First-principles data

| compound | system | theory | remark | result |
|---|---|---|---|---|
| α-cristobalite SiO2(101) with 4.9 single silanols per nm² | reaction O-SiH2(NHtBu)* + N2O → O-SiH(NHtBu)(OH)* + N2 (oxidant's insertion; following O-H* + SiH2(NHtBu)2 → O-SiH2(NHtBu)* + tBuNH2; the grafted Si is bonded to one O of the surface), 1.63 nm² cell | transition-state theory on RPBE//r²SCAN+rVV10 | not checked against measurements; a lower path may exist | log10 of the rate of crossing the barrier in s⁻¹ (from the gas at 1 Torr, per free site, 100 °C) -25.4; log10 of the rate of crossing the barrier in s⁻¹ (from the gas at 1 Torr, per free site, 200 °C) -19.3; log10 of the rate of crossing the barrier in s⁻¹ (from the gas at 1 Torr, per free site, 300 °C) -15.3; log10 of the rate of crossing the barrier in s⁻¹ (from the gas at 1 Torr, per free site, 400 °C) -12.5 |
| Br-Ge(111) surface with each top Ge atom singly terminated | etch step (*Ge)3GeBr + HF(g) → (*Ge)2GeBrF + *GeH (HF breaking the Ge-Ge back bond), simulation cell of 1.25 nm² | transition-state theory on RPBE//r²SCAN+rVV10 | r2SCAN+rVV10 missed its lab check on barriers; a higher saddle may lie on the way; other bonds change too; this method's largest rise lies between other states | log10 of the rate of crossing the barrier in s⁻¹ (from the gas at 1 Torr, per free site, 25 °C) -44.6; log10 of the rate of crossing the barrier in s⁻¹ (from the gas at 1 Torr, per free site, 250 °C) -24.0; log10 of the rate of crossing the barrier in s⁻¹ (from the gas at 1 Torr, per free site, 600 °C) -13.0 |